Simulation summary

| Formula | Case | Theory | Remark | Result |
|---|---|---|---|---|
| bare RuAl(110) surface | surface Ru atom (bonded to H, 6 Al and 4 Ru, and to Ge of the adsorbate; 0.1 Å above the adsorbate-free surface's top heavy atom; one of 2 alike) beside reacted GeH4 (split into GeH2 (on Ru) and 2 × H (on Ru)), coverage 1.00 per nm² | PBEsol ΔSCF on r2SCAN+rVV10 geometries | its lab check passed, but had no case like this; other products may be lower | ruthenium 3d5/2 core-electron binding energy shift (ΔCEBE) from the same level in the substrate 0.19 eV |
| (0001) face of beta-Si3N4 bearing 6.0 NH2 and 6.0 NH species per square nanometre | Ru atom (in C7H9Ru; bonded to 5 C, and to 2 N of the surface) of the adsorbed product of the step N-H* + Ru(EtCp)2 → N-Ru(EtCp)* + EtCpH, coverage 0.67 per nm² | HSE06 ΔSCF on r2SCAN+rVV10 geometries | not checked against measurements; the product may have lower forms; less sure for a transition metal in a compound | core-level Ru 3d5/2 binding-energy shift (relative to Ru bonded to 10 C in gaseous Ru(EtCp)2) -1.15 eV |
| Cl–Si(100)(2×1) with one Si–Cl bond per dimer atom | Ru atom (in O4Ru; bonded to 4 O, and to Si of the surface) of reacted RuO4 (split into Ru (on Si) and 4 × O (on Si)), coverage 0.85 per nm² | r2SCAN ΔSCF on r2SCAN+rVV10 geometries | not checked against measurements; other products may be lower; less sure, as electrons probably drifted into a level that the hole pulls down; less sure for a transition metal in a compound | XPS chemical shift of Ru 3d5/2 vs. Ru bonded to 4 O in RuO4(g) -11.13 eV; core-hole screening part of the Ru 3d5/2 CLS relative to Ru coordinated to 4 O in an isolated RuO4 molecule -3.47 eV |
| bare Mo(110) slab | Ru atom (bonded to 6 C, and to 4 Mo of the surface) of intact adsorbed Ru(EtCp)2, coverage 0.89 per nm² | r2SCAN ΔSCF on r2SCAN+rVV10 geometries | not checked against measurements; partly dissociated, with a bond stretched by over 18%; less sure for a transition metal in a compound | core-level Ru 3d5/2 binding-energy shift (relative to Ru bonded to 10 C in gaseous Ru(EtCp)2, after adding the adsorbate-free surface's work function) -1.21 eV; initial-state part of the Ru 3d5/2 shift (relative to Ru bonded to 10 C in gaseous Ru(EtCp)2, after adding the adsorbate-free surface's work function) 1.56 eV; final-state (screening) part of the Ru 3d5/2 shift (relative to Ru bonded to 10 C in gaseous Ru(EtCp)2, after adding the adsorbate-free surface's work function) -2.77 eV |
| Ir(111)-(2×2) with 0.25 ML of O in fcc sites | Ru atom (in C10H9Ru; bonded to 10 C) of the adsorbed product of the step RuCp2 → C10H9Ru* + H* (RuCp2 dissociates at a C-H bond of a ring), coverage 0.98 per nm² | RPBE ΔSCF on r2SCAN+rVV10 geometries | not checked against measurements; the product may have lower forms; less sure for a transition metal in a compound | core-level Ru 3d5/2 binding-energy shift (relative to Ru bonded to 10 C in gaseous RuCp2, after adding the adsorbate-free surface's work function) -0.27 eV |